{"compound": "Cr2 F6 K1", "space_group": "C2/c", "method": "r²SCAN+U", "site magnetic moment (max.) [Bohr magnetons]": 3.09, "magnetic polarization J [T]": 0.00, "E(lowest non-FM order) − E(FM) [meV per magnetic atom]": -5}
{"compound": "Br2 I2 Pd1", "space_group": "P2/c", "method": "rev-vdW-DF2", "formation energy [eV per atom]": -0.16}